Calculated properties

ilmenite-type MgSiO$_{3}$, at 2.5 GPa by PBE+D3 → calculated direct band gap 6.040 eV; vs experiment: MgSiO3 (enstatite, Pbca) at ambient pressure: band gap 8.8 eV (300 K, normal-incidence specular reflectance)